Simulation summary

Compound	Space group	Theory	Average distance d_avg from Hf to the 5 nearest atoms [Å]
ordered Hf0.25Zr0.75TiAs	Amm2	r2SCAN meta-GGA	2.779
HfZr3N4O2	Amm2	HSE06 hybrid DFT	2.095
Au8Sc3Hf3	Amm2	r2SCAN meta-GGA	2.863